Relaxed structures from a DFT study of these cases:
- an O vacancy with added S near the interface of amorphous HfO2 on amorphous In2O3
- an O vacancy near the interface of amorphous HfO2 on amorphous In2O3

They can include metastable forms and reference structures, such as a clean host or a free molecule. Learned potentials proposed many of the starting structures, and made any amorphous part.

A periodic cell (Hf40In52O157S, charge +1, net moment 1 μB), relaxed in r2SCAN:
250
Lattice="11 0 0 0 11 0 0 0 26.2338" pbc="T T T"
O 10.903 9.511 0.031
Hf 7.72 8.207 0.229
O 5.864 9.52 0.228
Hf 5.465 5.561 0.287
O 9.523 7.19 0.287
O 10.979 4.606 0.429
In 9.843 0.256 0.625
O 1.082 0.854 0.574
O 3.831 6.574 0.619
O 7.739 0.904 0.745
In 1.761 5.766 0.711
O 2.717 3.733 0.998
O 2.833 9.699 1.131
In 5.736 0.394 1.373
In 0.771 2.925 1.396
O 3.784 1.319 1.587
In 4.399 8.385 1.565
O 6.492 7.35 1.742
O 8.678 9.389 1.68
O 9.917 2.013 1.876
In 10.69 8.379 1.942
In 7.939 2.887 2.024
O 5.557 4.694 2.066
O 1.48 7.331 2.193
In 2.147 0.169 2.461
O 6.095 2.075 2.635
In 4.186 3.133 2.675
O 1.005 4.809 2.893
O 8.203 4.71 3.118
O 5.613 10.144 3.142
O 0.209 10.217 3.1
O 1.376 1.977 3.287
In 7.461 9.117 3.322
In 6.432 5.984 3.475
O 4.284 7.517 3.53
In 10.13 5.364 3.613
O 9.925 7.471 3.75
In 10.299 1.431 3.895
In 2.376 6.488 3.865
O 8.259 1.97 4.062
O 3.497 4.563 4.177
In 6.326 0.94 4.515
O 2.698 10.524 4.485
O 4.294 2.048 4.6
In 1.58 3.631 4.641
O 7.095 7.589 4.606
O 10.43 3.443 4.756
O 7.893 10.413 4.885
In 4.288 9.041 5.021
In 0.827 9.593 5.062
In 8.239 3.601 5.415
O 6.371 5.008 5.413
O 2.286 8.058 5.415
O 1.276 5.598 5.598
O 10.724 0.466 5.677
O 9.2 5.478 5.696
In 8.914 7.507 5.706
In 4.78 3.691 5.817
In 3.183 0.893 6.06
O 5.104 10.797 6.064
O 6.663 2.381 6.183
O 1.833 2.578 6.436
O 10.365 8.87 6.466
In 9.004 10.557 6.592
O 4.686 7.955 6.856
In 10.752 4.867 6.977
In 2.617 6.7 7.077
In 6.02 6.265 7.162
O 4.154 5.156 7.257
O 7.589 7.782 7.334
O 9.682 3.007 7.406
In 0.334 1.539 7.504
O 4.206 2.299 7.498
O 1.866 10.872 7.517
In 5.949 1.17 7.73
O 7.446 10.693 7.994
O 1.527 4.971 8.171
O 10.116 6.426 8.264
In 5.911 9.108 8.253
O 10.138 0.021 8.389
In 2.929 3.561 8.52
O 7.321 4.886 8.499
In 0.326 9.17 8.554
O 1.706 7.647 8.678
O 4.657 10.785 8.929
In 8.31 6.903 9.169
In 8.668 3.296 9.256
O 6.021 7.178 9.279
O 1.478 2.131 9.36
In 2.628 0.273 9.488
O 6.595 2.127 9.532
In 0.641 6.003 9.737
O 9.577 8.724 9.741
In 8.652 10.675 9.935
In 5.999 4.182 9.972
O 10.28 4.359 9.995
O 4.037 4.254 10.181
O 6.69 9.702 10.357
O 1.335 9.934 10.396
O 9.322 1.705 10.643
In 5.576 0.48 10.778
In 0.274 2.916 11.045
O 3.619 0.985 11.218
O 3.782 7.341 11.218
O 7.608 4.088 11.262
O 8.017 6.993 11.278
In 5.909 7.844 11.287
O 1.586 4.654 11.466
O 0.565 7.119 11.494
In 2.134 8.542 11.712
In 9.723 8.21 11.837
In 3.542 5.36 11.954
O 8.919 10.198 12.071
O 6.657 0.942 12.43
In 8.132 2.389 12.353
O 0.884 1.685 12.681
In 3.021 2.022 12.887
O 9.968 3.945 12.911
In 8.237 5.407 12.949
O 5.672 9.006 13.029
O 4.25 3.621 13.067
In 0.384 5.551 13.059
In 10.486 0.004 13.214
S 5.89 6.036 13.3
O 0.187 9.081 13.302
O 3.067 9.218 13.417
O 9.651 6.884 13.485
In 7.255 10.197 13.479
O 3.21 6.346 13.855
O 9.264 1.575 13.951
O 7.166 3.376 14.12
O 1.467 3.999 14.231
Hf 4.38 8.049 14.509
O 3.673 1.038 14.593
Hf 0.106 2.635 14.633
Hf 5.261 3.961 14.797
O 8.729 9.292 14.847
In 2.221 10.454 14.808
O 0.591 6.352 15.031
O 0.479 0.534 15.056
O 6.947 0.4 15.229
Hf 10.498 8.09 15.188
O 8.162 5.586 15.379
Hf 2.345 5.521 15.552
O 6.08 8.224 15.579
Hf 7.968 2.249 15.655
O 9.723 3.549 15.733
O 1.272 8.827 15.723
O 3.523 3.827 15.88
O 3.861 9.729 16.018
Hf 4.911 0.553 16.218
O 5.882 2.558 16.262
O 3.416 7.141 16.273
O 5.778 5.299 16.38
Hf 7.169 6.942 16.526
O 9.193 0.934 16.609
O 0.95 2.376 16.556
O 9.416 6.845 16.613
Hf 8.161 10.193 16.622
O 10.16 9.576 17.052
Hf 9.345 4.827 17.213
Hf 0.124 0.713 17.442
O 1.769 5.041 17.433
Hf 2.407 8.531 17.371
O 7.984 3.298 17.489
O 6.22 10.659 17.479
O 3.702 1.183 17.641
Hf 2.545 3.095 17.677
O 7.775 8.463 17.749
O 1.643 10.418 17.849
Hf 6.199 4.087 17.935
O 0.784 7.527 18.142
O 7.526 5.703 18.242
O 4.374 3.536 18.511
O 10.566 4.486 18.742
O 8.443 10.446 18.843
O 1.499 1.663 18.948
Hf 10.066 8.585 18.875
O 10.102 1.548 19.049
O 3.24 9.034 19.213
Hf 6.568 9.676 19.171
Hf 2.951 0.15 19.4
Hf 1.216 5.821 19.36
O 5.828 7.836 19.403
O 3.165 6.248 19.607
O 2.111 3.877 19.654
O 9.017 7.233 19.894
O 4.981 10.757 19.918
Hf 0.213 2.958 20.121
O 6.117 4.491 20.065
Hf 7.123 6.41 20.259
O 10.543 9.926 20.251
Hf 8.934 0.625 20.44
Hf 4.096 3.696 20.512
O 7.209 1.809 20.607
O 0.457 7.469 20.61
Hf 4.025 7.653 20.561
O 3.677 1.728 20.773
O 7.183 10.245 21.088
O 0.285 4.944 21.167
O 1.959 10.738 21.219
O 9.577 2.517 21.338
O 8.436 5.145 21.29
Hf 5.631 0.799 21.555
O 5.482 6.668 21.579
Hf 7.459 3.498 21.835
Hf 9.886 6.557 21.845
Hf 0.864 9.106 21.771
O 1.084 2.482 21.983
O 3.212 4.737 21.973
O 7.812 7.6 22.013
O 5.38 2.877 22.147
O 2.76 8.035 22.075
O 9.338 0.135 22.373
O 10.017 8.545 22.654
O 4.263 10.94 22.733
Hf 2.48 1.082 22.824
Hf 8.053 9.576 22.897
Hf 1.32 4.467 23.011
O 6.485 4.789 23.218
O 0.614 6.468 23.219
Hf 10.245 1.798 23.281
Hf 6.553 6.799 23.444
O 6.795 0.329 23.519
O 8.224 2.776 23.506
Hf 4.449 4.414 23.609
O 6.181 8.832 23.659
O 0.823 0.596 23.804
O 3.005 2.835 23.811
O 9.155 6.307 23.908
O 1.163 9.029 23.859
O 10.763 3.672 24.005
O 4.622 6.429 24.095
Hf 2.638 7.31 24.064
O 2.518 5.242 24.471
Hf 5.046 10.313 24.547
Hf 10.476 7.888 24.713
O 8.602 9.048 24.819
O 3.147 0.448 24.872
O 3.537 8.934 24.908
O 9.38 1.123 25.014
Hf 7.453 1.782 25.102
In 9.411 4.765 25.327
O 4.963 3.915 25.52
O 6.902 6.582 25.504
O 5.495 1.167 25.57
O 1.277 7.352 25.639
Hf 1.816 10.099 25.585
In 3.542 2.268 25.876
O 7.879 3.588 26.176

A periodic cell (Hf40In52O157S, charge +2), relaxed in r2SCAN:
250
Lattice="11 0 0 0 11 0 0 0 26.2338" pbc="T T T"
O 10.877 9.496 0.012
Hf 7.718 8.175 0.19
Hf 5.622 5.442 0.308
O 9.52 7.173 0.271
O 5.841 9.485 0.263
O 10.97 4.568 0.382
In 1.81 5.669 0.474
O 3.922 6.408 0.537
In 9.809 0.23 0.628
O 1.047 0.802 0.595
O 7.695 0.906 0.741
O 2.68 3.653 0.986
O 2.776 9.608 1.166
In 5.699 0.334 1.393
In 0.713 2.888 1.408
In 4.35 8.262 1.381
O 3.739 1.232 1.583
O 8.651 9.381 1.649
O 6.516 7.223 1.659
O 9.877 1.964 1.918
In 10.694 8.299 1.871
In 7.889 2.823 2.01
O 5.571 4.58 2.089
O 1.425 7.122 2.06
In 2.097 0.105 2.472
In 4.161 3.034 2.641
O 6.055 1.998 2.66
O 0.883 4.616 2.886
O 8.161 4.634 3.147
O 0.169 10.124 3.083
O 5.589 10.117 3.227
O 1.289 1.861 3.325
In 7.468 9.117 3.295
In 6.302 5.989 3.447
O 4.273 7.399 3.382
In 10.095 5.347 3.57
In 2.354 6.343 3.711
O 9.898 7.455 3.701
In 10.232 1.35 3.956
O 8.204 1.885 4.049
O 3.435 4.44 4.085
O 7.021 7.581 4.533
O 2.633 10.462 4.526
In 6.297 0.858 4.553
O 4.249 1.911 4.61
In 1.535 3.516 4.607
In 4.224 8.967 4.84
O 10.357 3.338 4.91
O 7.871 10.338 4.934
In 0.724 9.463 5.017
In 8.09 3.631 5.236
O 2.209 7.952 5.2
O 6.295 4.988 5.368
O 1.185 5.518 5.454
O 9.147 5.457 5.605
In 8.825 7.469 5.625
In 4.742 3.609 5.739
O 10.646 0.354 5.752
In 3.143 0.792 6.107
O 6.618 2.359 6.163
O 5.067 10.637 6.18
O 1.754 2.517 6.453
O 10.32 8.745 6.495
O 4.55 7.87 6.681
In 8.937 10.402 6.68
In 10.686 4.661 6.779
In 2.472 6.638 6.877
O 3.973 5.134 6.971
In 5.853 6.232 7.139
O 7.514 7.811 7.23
O 4.152 2.238 7.45
In 0.239 1.449 7.563
O 1.819 10.845 7.624
O 9.743 2.955 7.667
In 5.938 1.251 7.809
In 5.689 9.242 7.897
O 1.319 5.019 8.097
O 7.372 10.707 8.054
In 2.733 3.547 8.255
O 9.6 5.76 8.361
O 1.589 7.634 8.457
O 10.031 10.88 8.527
O 7.017 5.037 8.553
In 0.446 9.31 8.598
O 4.657 10.82 9.042
In 8.048 7 9.13
O 5.927 7.592 9.204
O 1.438 2.09 9.314
In 9.014 3.891 9.398
In 0.314 6.282 9.498
In 2.68 0.349 9.602
O 6.535 2.063 9.647
O 3.98 4.485 9.593
O 9.938 8.086 9.763
In 8.483 0.096 10.004
In 5.957 4.031 10.022
O 1.427 9.921 10.43
O 9.403 1.931 10.578
O 10.661 4.588 10.552
O 6.766 10.015 10.721
In 5.495 0.675 10.948
In 0.415 2.693 11.106
In 3.154 5.663 11.057
O 7.856 4.238 11.179
O 3.831 7.623 11.227
In 5.819 8.191 11.234
O 3.577 1.23 11.331
O 7.722 7.134 11.349
O 1.274 6.697 11.408
O 2.068 3.976 11.772
In 9.57 8.228 11.798
In 2.093 8.624 11.909
O 9.068 10.273 11.973
S 5.211 4.856 12.267
O 6.819 1.155 12.447
In 8.359 2.558 12.393
O 0.913 1.464 12.802
In 0.46 5.264 12.8
In 7.96 5.567 12.916
In 2.939 2.42 13.02
O 10.233 3.617 12.971
O 0.209 8.905 13.08
O 4.728 3.606 13.231
O 9.73 6.67 13.217
O 5.888 8.848 13.244
In 7.324 10.345 13.38
In 10.482 10.867 13.444
O 3.136 9.129 13.606
O 9.262 1.516 14.02
O 7.368 3.659 14.088
O 1.638 3.894 14.335
O 4.248 6.136 14.446
O 0.985 6.425 14.529
O 3.685 1.181 14.573
Hf 0.146 2.604 14.668
O 7.012 6.119 14.683
O 8.976 9.401 14.741
Hf 4.586 8.208 14.817
Hf 10.602 7.854 14.937
In 2.322 10.561 14.873
Hf 5.543 4.541 14.98
O 0.518 0.534 15.189
O 6.983 0.459 15.188
Hf 2.547 5.56 15.547
Hf 8.011 2.338 15.607
O 9.738 3.697 15.654
O 1.123 8.874 15.668
O 6.247 8.487 15.899
O 3.701 3.941 15.956
O 3.973 9.898 16.034
Hf 4.992 0.758 16.179
O 6.01 2.759 16.231
O 9.411 6.617 16.228
O 3.31 7.346 16.351
Hf 7.301 6.967 16.523
O 9.193 1.041 16.618
O 0.952 2.479 16.629
Hf 8.24 10.252 16.591
O 5.814 5.502 16.808
O 10.226 9.838 17.216
Hf 9.494 4.809 17.296
O 1.793 5.143 17.366
Hf 2.202 8.607 17.402
Hf 0.126 0.78 17.484
O 8.112 3.338 17.493
O 6.306 10.806 17.467
O 3.768 1.301 17.636
Hf 2.62 3.173 17.657
O 8.063 8.487 17.741
O 1.745 10.559 17.743
Hf 6.344 4.09 18.084
O 0.653 7.547 18.144
O 7.79 5.717 18.281
O 4.467 3.574 18.554
O 10.676 4.51 18.801
Hf 10 8.71 18.895
O 8.429 10.529 18.883
O 1.539 1.704 18.989
O 10.114 1.622 19.095
Hf 6.576 9.766 19.135
O 3.172 9.083 19.185
O 5.912 7.889 19.321
Hf 2.985 0.214 19.366
Hf 1.259 5.88 19.391
O 2.17 3.937 19.629
O 3.196 6.307 19.606
O 4.984 10.761 19.924
O 9.076 7.3 19.973
O 6.202 4.546 20.122
Hf 0.277 2.977 20.154
Hf 7.198 6.49 20.259
O 10.55 10.006 20.293
Hf 8.941 0.692 20.471
Hf 4.127 3.733 20.524
Hf 4.068 7.743 20.494
O 7.211 1.873 20.613
O 0.536 7.5 20.638
O 3.73 1.766 20.762
O 7.172 10.29 21.098
O 0.338 4.972 21.185
O 1.993 10.792 21.201
O 8.482 5.192 21.312
O 9.597 2.564 21.38
O 5.513 6.745 21.508
Hf 5.641 0.838 21.561
Hf 0.898 9.157 21.751
Hf 7.488 3.556 21.855
Hf 9.94 6.586 21.854
O 1.123 2.513 21.993
O 3.22 4.759 21.995
O 7.823 7.641 22.038
O 2.831 8.112 22.037
O 5.396 2.913 22.174
O 9.313 0.182 22.407
O 10.047 8.58 22.653
O 4.274 10.975 22.742
Hf 2.469 1.087 22.829
Hf 8.065 9.602 22.896
Hf 1.342 4.476 23.02
O 6.484 4.839 23.207
O 0.695 6.509 23.204
Hf 10.237 1.829 23.313
Hf 6.485 6.854 23.394
O 6.792 0.38 23.54
O 8.219 2.847 23.558
Hf 4.466 4.411 23.612
O 6.183 8.88 23.671
O 0.801 0.624 23.796
O 3.009 2.839 23.818
O 1.204 9.073 23.826
O 9.256 6.32 23.908
O 10.773 3.7 23.996
O 4.57 6.453 23.964
Hf 2.652 7.338 23.993
O 2.507 5.251 24.527
Hf 5.027 10.333 24.541
Hf 10.496 7.902 24.686
O 8.608 9.058 24.811
O 3.114 0.418 24.875
O 3.562 8.911 24.947
O 9.357 1.18 25.053
Hf 7.413 1.796 25.099
In 9.382 4.757 25.308
O 6.906 6.579 25.424
O 4.98 3.87 25.503
O 5.462 1.144 25.597
O 1.313 7.422 25.61
Hf 1.803 10.054 25.605
In 3.519 2.235 25.864
O 7.783 3.664 26.209

A periodic cell (Hf40In52O157S, charge +2), relaxed in r2SCAN:
250
Lattice="11 0 0 0 11 0 0 0 26.2338" pbc="T T T"
Hf 7.717 8.153 0.226
O 5.864 9.468 0.236
O 9.542 7.145 0.264
O 0.036 4.563 0.374
Hf 5.591 5.485 0.356
In 1.838 5.694 0.53
O 3.911 6.463 0.547
O 1.065 0.833 0.579
In 9.86 0.233 0.678
O 7.753 0.86 0.76
O 2.725 3.675 1.004
O 2.81 9.655 1.129
In 5.743 0.329 1.389
In 0.755 2.911 1.428
In 4.362 8.295 1.474
O 3.781 1.255 1.593
O 6.476 7.22 1.673
O 8.661 9.295 1.698
O 9.885 2.007 1.94
In 10.71 8.284 1.879
In 7.914 2.907 2.057
O 5.605 4.59 2.125
O 1.498 7.197 2.062
In 2.11 0.134 2.462
O 6.1 1.999 2.652
In 4.191 3.053 2.673
O 8.293 4.838 2.836
O 0.946 4.716 2.927
O 0.158 10.181 2.975
O 5.59 10.116 3.199
O 1.335 1.924 3.309
O 4.246 7.459 3.444
In 7.46 9.132 3.36
In 6.528 5.918 3.483
In 10.116 5.378 3.626
In 2.349 6.386 3.764
O 10.192 7.543 3.897
In 10.234 1.483 3.968
O 3.482 4.451 4.144
O 8.203 2.12 4.153
O 7.261 7.521 4.536
O 2.566 10.481 4.515
In 6.293 0.929 4.56
O 4.284 1.909 4.649
In 1.579 3.563 4.643
In 4.149 8.983 4.903
In 0.619 9.392 4.883
O 7.849 10.488 4.885
O 10.464 3.401 4.953
O 2.175 7.989 5.26
O 6.346 4.929 5.426
O 9.133 5.423 5.555
O 1.275 5.535 5.583
O 10.634 0.45 5.703
In 8.179 3.55 5.686
In 4.751 3.608 5.797
In 8.944 7.43 5.868
In 3.102 0.781 6.116
O 4.994 10.56 6.212
O 6.581 2.29 6.301
O 1.788 2.576 6.491
O 10.311 8.924 6.508
In 8.905 10.54 6.633
O 4.512 7.774 6.717
In 10.708 4.788 6.863
In 2.513 6.705 6.965
O 3.989 5.074 7.136
O 7.419 7.882 7.247
In 5.877 6.162 7.255
In 0.203 1.595 7.499
O 4.099 2.161 7.52
O 9.511 3.08 7.545
O 1.799 10.943 7.673
In 5.881 1.227 7.942
O 9.849 6.455 7.934
In 5.686 9.174 7.901
O 7.344 10.701 8.069
In 2.826 3.582 8.349
O 1.379 5.036 8.252
O 10.041 0.077 8.413
O 7.294 5.103 8.43
O 1.569 7.712 8.543
In 0.397 9.399 8.53
In 8.108 7.02 9.108
O 4.593 10.736 9.105
O 5.881 7.476 9.221
O 1.36 2.237 9.337
In 8.364 3.594 9.393
In 0.236 6.29 9.475
In 2.622 0.492 9.603
O 9.614 8.668 9.712
O 6.457 2.089 9.771
O 4.114 4.329 9.86
In 8.627 10.745 9.949
O 10.076 4.64 10.156
O 1.273 10.166 10.482
O 9.276 1.88 10.586
O 6.828 9.807 10.677
In 5.514 0.366 10.931
In 3.18 5.834 10.871
O 3.576 7.822 10.931
In 0.186 3.035 10.955
In 5.385 3.357 11.146
O 3.741 1.495 11.228
In 5.818 8.03 11.233
O 7.917 7.042 11.3
O 7.386 4.09 11.391
O 0.629 7.082 11.384
O 1.738 4.512 11.562
In 9.698 8.204 11.801
In 1.957 8.747 11.835
O 9.072 10.271 12.029
In 8.257 2.422 12.394
O 6.691 1.037 12.474
S 5.18 5.92 12.543
O 0.874 1.765 12.639
O 10.031 3.904 12.893
In 0.407 5.508 12.922
In 8.145 5.492 12.865
In 10.634 0.053 13.14
In 2.917 2.379 13.1
O 4.692 3.376 13.164
O 5.808 8.943 13.166
O 0.244 9.067 13.226
O 9.697 6.834 13.426
In 7.378 10.261 13.392
O 3.136 9.158 13.498
O 9.329 1.549 13.978
O 4.392 6.178 14.025
O 7.314 3.394 14.131
O 1.613 3.926 14.221
O 3.642 1.065 14.605
Hf 0.103 2.66 14.628
O 7.106 5.873 14.637
O 0.951 6.479 14.685
Hf 4.58 8.317 14.744
O 8.833 9.277 14.749
Hf 5.58 4.264 14.821
In 2.28 10.484 14.852
O 0.532 0.57 15.028
Hf 10.541 8.037 15.12
O 6.995 0.403 15.193
Hf 2.493 5.485 15.563
Hf 8.027 2.231 15.662
O 9.714 3.668 15.671
O 1.283 8.851 15.71
O 3.693 3.884 15.831
O 6.28 8.423 15.765
O 3.962 9.809 16.053
Hf 4.992 0.702 16.177
O 5.984 2.653 16.244
O 3.423 7.2 16.167
O 9.4 6.591 16.306
Hf 7.269 6.86 16.424
Hf 8.184 10.123 16.55
O 9.234 0.892 16.593
O 0.946 2.418 16.564
O 5.78 5.398 16.665
O 10.186 9.527 16.975
Hf 9.45 4.781 17.32
O 1.788 5.055 17.315
Hf 0.15 0.723 17.422
Hf 2.343 8.509 17.391
O 8.086 3.263 17.507
O 6.279 10.723 17.459
O 3.748 1.223 17.616
Hf 2.621 3.089 17.658
O 7.944 8.399 17.729
O 1.676 10.422 17.811
Hf 6.299 4.057 18.019
O 0.74 7.498 18.115
O 7.718 5.665 18.232
O 4.44 3.522 18.519
O 10.681 4.467 18.777
Hf 9.992 8.63 18.831
O 8.508 10.417 18.814
O 1.567 1.672 18.921
O 10.162 1.54 19.044
Hf 6.608 9.693 19.128
O 3.265 9.048 19.163
Hf 3.001 0.151 19.387
Hf 1.25 5.846 19.403
O 5.901 7.847 19.35
O 3.185 6.31 19.519
O 2.177 3.904 19.601
O 9.096 7.217 19.911
O 5.019 10.727 19.919
Hf 0.295 2.926 20.14
O 6.184 4.492 20.075
Hf 7.194 6.425 20.243
O 10.564 9.918 20.233
Hf 8.978 0.617 20.439
Hf 4.149 3.675 20.519
Hf 4.082 7.677 20.511
O 7.248 1.808 20.595
O 0.541 7.435 20.629
O 3.728 1.716 20.748
O 7.236 10.24 21.053
O 0.344 4.916 21.169
O 1.99 10.748 21.184
O 9.633 2.49 21.336
O 8.486 5.13 21.282
O 5.523 6.668 21.505
Hf 5.68 0.782 21.562
Hf 0.895 9.107 21.738
Hf 7.498 3.493 21.843
Hf 9.938 6.534 21.854
O 1.151 2.473 21.973
O 3.243 4.721 21.963
O 7.839 7.581 22.003
O 2.82 8.066 22.022
O 5.416 2.86 22.143
O 9.362 0.12 22.373
O 10.048 8.53 22.633
O 4.287 10.94 22.727
Hf 2.507 1.066 22.83
Hf 8.077 9.56 22.887
Hf 1.357 4.441 23.022
O 6.502 4.789 23.194
O 0.687 6.459 23.192
Hf 10.258 1.779 23.305
Hf 6.528 6.806 23.407
O 6.813 0.319 23.502
O 8.239 2.748 23.51
Hf 4.481 4.4 23.62
O 6.183 8.834 23.619
O 0.844 0.594 23.802
O 3.028 2.824 23.811
O 1.196 9.041 23.811
O 9.24 6.283 23.897
O 10.778 3.663 23.98
O 4.598 6.438 23.959
Hf 2.66 7.317 23.999
O 2.536 5.232 24.502
Hf 5.056 10.299 24.539
Hf 10.498 7.883 24.688
O 8.593 8.999 24.799
O 3.158 0.425 24.874
O 3.556 8.914 24.902
O 9.402 1.113 25.042
Hf 7.473 1.761 25.125
In 9.423 4.76 25.344
O 6.917 6.545 25.444
O 4.995 3.894 25.519
O 5.515 1.128 25.584
O 1.313 7.384 25.593
Hf 1.814 10.071 25.579
In 3.563 2.239 25.88
O 7.862 3.581 26.173
O 10.889 9.49 26.23

A periodic cell (Hf40In52O157S, charge +3, net moment 1 μB), relaxed in r2SCAN:
250
Lattice="11 0 0 0 11 0 0 0 26.2338" pbc="T T T"
O 10.885 9.493 0.004
Hf 7.73 8.159 0.2
Hf 5.583 5.477 0.297
O 9.533 7.174 0.279
O 5.845 9.481 0.257
O 10.968 4.567 0.392
In 1.803 5.669 0.494
O 3.89 6.434 0.534
In 9.827 0.228 0.636
O 1.054 0.817 0.582
O 7.714 0.887 0.744
O 2.687 3.657 0.987
O 2.768 9.631 1.146
In 5.709 0.339 1.381
In 0.723 2.89 1.403
In 4.333 8.282 1.381
O 3.753 1.243 1.577
O 6.49 7.219 1.638
O 8.653 9.364 1.663
O 9.887 1.97 1.919
In 10.707 8.309 1.867
In 7.899 2.822 2.001
O 5.562 4.596 2.074
O 1.446 7.153 2.061
In 2.098 0.121 2.458
In 4.167 3.049 2.641
O 6.062 2.008 2.652
O 0.902 4.657 2.899
O 8.162 4.642 3.137
O 0.159 10.158 3.074
O 5.58 10.139 3.233
O 1.304 1.883 3.32
In 7.462 9.156 3.31
In 6.312 5.997 3.43
O 4.268 7.423 3.386
In 10.091 5.358 3.557
In 2.349 6.364 3.724
O 9.973 7.475 3.734
In 10.243 1.366 3.956
O 8.208 1.897 4.055
O 3.446 4.462 4.102
O 7.066 7.577 4.507
O 2.614 10.485 4.527
In 6.289 0.892 4.555
O 4.253 1.937 4.618
In 1.541 3.535 4.608
In 4.199 8.996 4.827
O 10.369 3.355 4.906
In 0.701 9.468 5.002
O 7.837 10.36 4.968
In 8.105 3.644 5.236
O 2.195 7.971 5.213
O 6.298 5.018 5.373
O 1.228 5.517 5.515
O 9.161 5.469 5.594
In 8.853 7.482 5.626
In 4.738 3.646 5.749
O 10.637 0.376 5.76
In 3.128 0.817 6.107
O 6.618 2.394 6.172
O 5.046 10.662 6.19
O 1.741 2.547 6.466
O 10.318 8.778 6.517
O 4.54 7.891 6.665
In 8.925 10.43 6.695
In 10.7 4.692 6.795
In 2.489 6.673 6.906
O 4 5.157 7.056
In 5.885 6.284 7.106
O 7.511 7.855 7.207
O 4.14 2.265 7.444
In 0.216 1.491 7.568
O 9.72 3.008 7.676
O 1.816 10.893 7.651
In 5.937 1.319 7.834
In 5.651 9.309 7.862
O 7.359 10.758 8.091
O 1.323 5.044 8.184
In 2.725 3.559 8.254
O 9.573 5.827 8.316
O 1.585 7.657 8.491
O 10.025 10.927 8.536
O 7.021 5.106 8.614
In 0.454 9.354 8.602
In 8.055 7.103 9.122
O 4.654 10.883 9.074
O 5.923 7.68 9.178
O 1.395 2.144 9.338
In 8.909 3.96 9.381
In 0.239 6.334 9.502
In 2.659 0.413 9.624
O 6.496 2.188 9.659
O 3.943 4.399 9.717
O 9.934 8.148 9.775
In 8.484 0.162 10.007
In 5.916 4.156 10.086
O 1.421 9.966 10.447
O 9.317 2.048 10.589
O 10.501 4.682 10.579
O 6.752 10.104 10.83
In 5.481 0.782 10.953
In 2.982 5.715 10.954
In 0.341 2.802 11.105
O 3.792 7.619 11.181
In 5.777 8.257 11.185
O 3.556 1.308 11.344
O 7.673 4.318 11.298
O 7.722 7.236 11.323
O 1.17 6.77 11.445
O 1.969 4.066 11.794
In 9.616 8.273 11.836
In 2.084 8.665 11.914
O 9.123 10.331 11.902
O 6.792 1.231 12.471
In 8.32 2.638 12.458
S 4.972 5.197 12.45
O 0.893 1.531 12.786
In 0.373 5.37 12.904
In 7.879 5.737 12.906
In 2.918 2.489 13.007
O 10.207 3.667 13.003
O 4.741 3.743 13.138
O 5.916 8.788 13.215
O 0.242 8.955 13.153
O 9.677 6.745 13.278
In 7.312 10.361 13.264
In 10.49 10.913 13.4
O 3.221 9.162 13.55
O 9.271 1.53 14.028
O 7.316 3.565 14.205
O 1.635 3.916 14.341
O 4.243 6.097 14.338
O 3.708 1.207 14.545
O 8.915 9.415 14.578
Hf 0.146 2.608 14.651
O 6.929 6.053 14.697
O 0.886 6.44 14.695
Hf 4.638 8.235 14.787
In 2.36 10.574 14.809
Hf 5.572 4.388 15.058
Hf 10.579 8.03 15.124
O 6.963 0.403 15.152
O 0.538 0.528 15.175
Hf 2.509 5.529 15.556
O 1.298 8.897 15.647
Hf 8.038 2.233 15.664
O 9.737 3.623 15.697
O 6.342 8.496 15.835
O 3.708 3.897 15.929
O 3.999 9.865 16.011
Hf 5 0.721 16.178
O 6.017 2.672 16.304
O 9.327 6.57 16.265
O 3.408 7.271 16.296
Hf 8.156 10.096 16.486
O 9.213 0.848 16.604
O 0.968 2.456 16.625
Hf 7.269 6.888 16.553
O 5.817 5.399 16.836
O 10.104 9.341 16.867
Hf 9.484 4.767 17.317
Hf 0.161 0.797 17.443
O 1.838 5.094 17.368
Hf 2.285 8.554 17.392
O 8.139 3.247 17.541
O 6.319 10.783 17.466
O 3.723 1.217 17.61
Hf 2.648 3.134 17.68
O 7.922 8.414 17.792
O 1.596 10.443 17.851
Hf 6.378 4.003 18.145
O 0.719 7.503 18.107
O 7.779 5.644 18.308
O 4.491 3.481 18.567
O 10.708 4.485 18.786
Hf 9.975 8.652 18.826
O 8.552 10.422 18.797
O 1.565 1.693 18.964
O 10.142 1.598 19.053
Hf 6.626 9.723 19.12
O 3.24 9.067 19.157
Hf 2.993 0.172 19.387
Hf 1.284 5.857 19.396
O 5.91 7.872 19.36
O 2.2 3.914 19.636
O 3.216 6.304 19.575
O 9.111 7.254 19.936
O 5.016 10.736 19.915
O 6.197 4.51 20.148
Hf 0.296 2.951 20.153
O 10.568 9.938 20.237
Hf 7.205 6.462 20.273
Hf 8.986 0.631 20.43
Hf 4.143 3.684 20.543
Hf 4.087 7.717 20.509
O 7.244 1.835 20.575
O 0.567 7.444 20.633
O 3.728 1.72 20.776
O 7.247 10.264 21.044
O 0.354 4.926 21.182
O 1.994 10.756 21.195
O 8.501 5.151 21.295
O 9.625 2.507 21.354
O 5.521 6.706 21.524
Hf 5.677 0.797 21.552
Hf 0.899 9.116 21.732
Hf 7.511 3.511 21.844
Hf 9.964 6.541 21.847
O 1.143 2.474 21.987
O 3.246 4.738 21.991
O 7.843 7.602 22.014
O 2.837 8.083 22.041
O 5.422 2.862 22.167
O 9.363 0.133 22.369
O 10.058 8.537 22.635
O 4.295 10.938 22.725
Hf 2.503 1.061 22.824
Hf 8.09 9.571 22.881
Hf 1.365 4.442 23.025
O 6.506 4.804 23.196
O 0.7 6.467 23.202
Hf 10.264 1.783 23.3
Hf 6.52 6.822 23.403
O 6.819 0.343 23.497
O 8.254 2.806 23.539
Hf 4.49 4.392 23.616
O 6.197 8.851 23.64
O 0.838 0.592 23.81
O 3.025 2.823 23.808
O 1.202 9.042 23.816
O 9.257 6.287 23.899
O 10.8 3.653 23.998
O 4.605 6.426 24.001
Hf 2.663 7.315 24.001
O 2.526 5.23 24.523
Hf 5.046 10.305 24.529
Hf 10.502 7.876 24.683
O 8.61 9.02 24.794
O 3.148 0.413 24.865
O 3.562 8.904 24.936
O 9.373 1.116 25.028
Hf 7.444 1.765 25.09
In 9.399 4.716 25.287
O 6.931 6.553 25.429
O 4.992 3.864 25.511
O 5.492 1.126 25.571
O 1.31 7.392 25.601
Hf 1.8 10.069 25.569
In 3.537 2.232 25.862
O 7.831 3.602 26.185
